Calculated properties

InLaZn (P6₃mc, no. 186)
functional: r2SCAN
density of states N(E) averaged over approximately E_F ± 0.2 eV: 0.130 states/eV per atom

Zr3NiGe2Si2 (Pmm2), at 5 GPa
functional: r2SCAN
density of states N(E) averaged over approximately E_F ± 0.2 eV: 0.344 states/eV per atom

GeBr₄ (tetrabromogermane) (I4̄2m, no. 121)
functional: r2SCAN+D3(BJ)
remark: doubtful
electron effective mass: 1.64 mₑ

MgCdS2 (P-4m2)
functional: r2SCAN
mean atomic volume: 24.0 Å³/atom

ClHgI₃In₂Pb (P1̄, no. 2), ordered, space group P1, 47% unlike pairs
functional: r2SCAN
mean atomic volume: 37.2 Å³/atom

NaErTe2 (R-3m)
functional: MACE-MPA-0 (machine-learned potential)
modulus of rigidity (Hill average): 19.16 GPa
E_Hill: 46.98 GPa
elastic constant C11: 65.99 GPa
elastic constant C12: 16.12 GPa
elastic constant C13: 14.07 GPa
elastic constant C33: 42.54 GPa

CCl₄ (carbon tet) (I4̄2m, no. 121)
functional: HSE06+D3
onset energy of strong light absorption (abs. coeff. 10/μm): 7.425 eV
reflectance (589 nm): 5.573 %
n at 589 nm: 1.618
imaginary part of the refractive index at 589 nm: 0.000
n at 193 nm: 1.881
imaginary part of the refractive index at 193 nm: 0.015

CaSiN2 (P4/nmm)
functional: SCAN
remark: doubtful: it includes the strain energy of another functional's geometry
ΔH_f: -1.15 eV/atom

CaGePt₂Si (P4/nmm, no. 129)
functional: PBEsol
density of states N(E) averaged over approximately E_F ± 0.2 eV: 0.453 states/eV per atom

Cu₅Rh (R32, no. 155)
functional: PBEsol
density of states N(E) averaged over approximately E_F ± 0.2 eV: 0.467 states/eV per atom

CaYCo2Al (Imm2)
functional: PBEsol
density of states N(E) averaged over approximately E_F ± 0.2 eV: 0.775 states/eV per atom
modulus of rigidity (Hill average): 37.44 GPa
E_Hill: 98.14 GPa
polycrystalline Poisson's ratio ν (Hill average): 0.311
longitudinal wave speed c_L in a polycrystal: 5.204 km s⁻¹
isotropic aggregate V_S: 2.727 km s⁻¹

Pb₃SSe₂ (P3̄m1, no. 164), (0001) in-plane biaxial strain of -1.5%
functional: r2SCAN
mean atomic volume: 28.1 Å³/atom

Pb₄SeSnTe₄ (I4/mmm, no. 139)
functional: SevenNet-l3i5 (machine-learned potential)
incompressibility: 39 GPa

AlHfInZr (P4mm, no. 99)
functional: PET-OMAD-S (machine-learned potential)
remark: without LO-TO splitting
ω_max(Γ): 316 cm^-1

C12H8AuN5O3 (C2)
functional: r2SCAN+D3(BJ)
computed electronic band gap: 1.49 eV

Cu₃NbV₂ (P4/mmm, no. 123)
functional: vdW-DF-C09
density of states N(E) averaged over approximately E_F ± 0.2 eV: 1.011 states/eV per atom